Computed values

crystal, space group, case, functional, theoretical E_g^dir [eV]
tetragonal lanthanum orthotantalate, #119, -, rSCAN, 3.511
La2TiO5, Pnma, -2% biaxial strain in the (010) plane, r2SCAN, 4.052